{"compound": "orthorhombic Ag3CuRu2", "space_group": "Amm2, orthorhombic", "system": "(001) biaxial strain, ε = -0.75%", "method": "LDA", "DOS near E_F (about ±0.2 eV) [states/eV per atom]": 1.328, "highest spin moment of any atom [μ_B]": 0.003}
{"compound": "tetragonal ordered MnCo2Si0.5Ge0.5", "space_group": "P4/mmm, tetragonal", "system": "(001) biaxial strain, ε = -2%", "method": "GGA-PBEsol", "DOS near E_F (about ±0.2 eV) [states/eV per atom]": 0.337, "spin polarization P close to the Fermi level [%]": 77.48, "highest spin moment of any atom [μ_B]": 3.035, "ΔE vs. the undeformed cell [meV/atom]": 8.133, "mean in-plane stress σ_∥ (positive = tensile) [GPa]": -6.059}
{"compound": "1T-VSe2", "method": "rMGGAC", "DOS near E_F (about ±0.2 eV) [states/eV per atom]": 0.545, "⟨v_F⟩ [10⁵ m/s]": 1.103, "spin polarization P close to the Fermi level [%]": 89.17, "highest spin moment of any atom [μ_B]": 1.391}
{"compound": "tetragonal BaAl4", "space_group": "I4/mmm, tetragonal", "system": "(001) biaxial strain, ε = +0.75%", "method": "r²SCAN", "DOS near E_F (about ±0.2 eV) [states/eV per atom]": 0.266, "ΔE vs. the undeformed cell [meV/atom]": 0.828, "mean in-plane stress σ_∥ (positive = tensile) [GPa]": 0.727}
{"compound": "tetragonal Zr6In2N", "space_group": "P4/mmm, tetragonal", "method": "vdW-DF3-opt1", "DOS near E_F (about ±0.2 eV) [states/eV per atom]": 1.032}
{"compound": "monoclinic RuCuAl4", "space_group": "C2/m, monoclinic", "system": "[100] axis strained uniaxially by +1.5%", "method": "MS-B86bl", "DOS near E_F (about ±0.2 eV) [states/eV per atom]": 0.227}
{"compound": "L12 TiCo3", "space_group": "Pm-3m, cubic", "system": "under biaxial strain of +3% in the (110) plane, other dimensions fixed", "method": "GGA-PBEsol", "remark": "doubtful", "DOS near E_F (about ±0.2 eV) [states/eV per atom]": 1.159}
{"compound": "tetragonal Hf4MnCu", "space_group": "P4/mmm, tetragonal", "system": "[100] axis strained uniaxially by +0.5%", "method": "r²SCAN", "DOS near E_F (about ±0.2 eV) [states/eV per atom]": 1.014, "spin polarization P close to the Fermi level [%]": -45.85, "highest spin moment of any atom [μ_B]": 2.470}
{"compound": "hexagonal Au5Zn", "space_group": "P-62m, hexagonal", "method": "optB88-vdW", "DOS near E_F (about ±0.2 eV) [states/eV per atom]": 0.281}
{"compound": "Ti4C3O", "space_group": "Cmmm", "method": "PBEsol+U", "DOS near E_F (about ±0.2 eV) [states/eV per atom]": 0.318}
{"compound": "tetragonal Pb2HfNbO6", "space_group": "P4/mmm, tetragonal", "method": "r2SCAN+rVV10", "remark": "doubtful", "DOS near E_F (about ±0.2 eV) [states/eV per atom]": 0.422}
{"compound": "tetragonal CsCd4Bi3", "space_group": "P4/mmm, tetragonal", "system": "at the lattice parameters of RbCd4Bi3", "method": "r²SCAN", "DOS near E_F (about ±0.2 eV) [states/eV per atom]": 0.113}